Task: estimate the DFT (PBEsol) result for RhPt₃Al₆ (P3m1).
Answer: density ρ 8.995 g cm⁻³, average distance from each atom to its closest neighbor 2.509 Å, lattice parameter a 4.178 Å, unit cell dimension c 10.38 Å and average nearest-neighbor distance at the 11-coordinate Rh site 2.660 Å

Task: estimate the DFT (PBE) result for Hg₃Cd (P6₃/mmc).
Answer: density ρ 11.54 g cm⁻³ and unit cell dimension c 5.461 Å

Task: estimate the DFT (PBEsol) result for Li2GaAlO4 (P-3m1).
Answer: m_h* (harmonic average over directions) 1.308 mₑ

Task: estimate the DFT-LDA result for Ti5Nb2N7 (C2/m) (C2/m order with 38% unlike pairs).
Answer: formation energy -2.2 eV atom⁻¹